Simulation summary

We ran PBEsol on rescaled r2SCAN geometries on the substitutional Si-Si pair on Cu sites in Cu (No. 225) (supercell size 108 sites, actual separation 5.08 Å, lattice-site separation 5.05 Å, 1 shared neighboring host atom) (remark: the same calculation in r2SCAN missed its lab check on indium's pairs in Cu and Ag; may not be converged with the k-mesh) and found that its binding energy (positive for attraction) is 0.004 eV.